Compound, Symmetry, System, Method, Result
Al3NP2, P3m1, under biaxial strain of +3% in the (0001) plane, PBE, average volume per atom 18.0 Å^3/atom
wurtzite tin carbide, -, -, r2SCAN, calculated lowest direct bandgap 1.257 eV